{"compound": "As1 I1 Li6 O5", "space_group": "F-43m, No. 216", "method": "r²SCAN+D3(BJ)-ATM", "ΔH_f [eV per atom]": -2.00}